{"formula": "N vacancy close to the interface between SiO2 and the underlying Si3N4", "case": "distance from interface 1 into the amorphous Si3N4: 1.8 Å", "xc": "HSE06", "remark": "one site in one model; the defect moves or rebonds away from this site; this method missed its lab check", "Et − Ev (+1/-1), a-Si3N4 [eV]": 2.40}
{"formula": "nitrogen vacancy near the a-Al2O3/a-Si3N4 interface", "case": "at a depth of 3.1 Å in amorphous Si3N4 from interface 2, 3-fold coordinated by Si", "xc": "r2SCAN", "remark": "one site in one model; one charge is only metastable; the glass itself may hold the carrier; the carrier is trapped on other atoms nearby; not converged with the cell's size; the same calculation in HSE06 missed its lab check", "Et − Ev (+2/+1), a-Si3N4 [eV]": -0.56}
{"formula": "V_Si near the Si3N4/Si(001) interface", "case": "5.4 Å into the Si from interface 1, at a site bonded to 4 Si", "xc": "HSE06", "remark": "one site in one model; one charge is only metastable; this method missed its lab check", "Et − Ev (+1/0), a-Si3N4 [eV]": 1.42, "separation between the amorphous Si3N4 conduction-band edge and the +1/0 trap level, EC − Et [eV]": 3.02}